Compound, Space group, System, Theory, Remark, Result
Ru5Al2In, Cmmm, -, PBEsol, -, DOS within ~0.2 eV of EF 0.672 states/eV per atom; spin polarisation near the Fermi level 3.23 %; largest local magnetic moment (spin contribution) 1.328 μ_B
BaCaPd2Si2, P4mm, at the lattice parameters of BaCaNi2Si2, r2SCAN, -, DOS within ~0.2 eV of EF 0.608 states/eV per atom
Mg3LiCu2, P4/mmm, -, MN12-SX, -, DOS within ~0.2 eV of EF 0.288 states/eV per atom
Sr2Zn3Al5, P-4m2, (110)-plane biaxial strain: +1.5%, PBEsol+D3(BJ), doubtful, DOS within ~0.2 eV of EF 0.366 states/eV per atom
NbIr2, C2/m, -, r2SCAN+rVV10, -, DOS within ~0.2 eV of EF 0.846 states/eV per atom
CaCuOSe, P4/nmm, -, r2SCAN+D3(BJ), -, DOS within ~0.2 eV of EF 0.870 states/eV per atom
ZrTaNb, P3m1, -, WC, -, DOS within ~0.2 eV of EF 1.415 states/eV per atom; Fermi velocity averaged over the Fermi surface 2.925 10⁵ m/s
Mg7Sn, Fm-3m, -, SCAN, -, DOS within ~0.2 eV of EF 0.367 states/eV per atom